Within evGW@r²SCAN, Y2PbSnO6 (R-3, No. 148) (constrained to the La2PbSnO6 lattice) is found to have a calculated energy gap of 4.32 eV.